WSiC₂ (R3m, No. 160)
functional: PET-MAD-S 1.6 (machine-learned potential)
bulk modulus: 237 GPa

HfSnS4 (C2/c)
functional: rVV10
bulk modulus: 36 GPa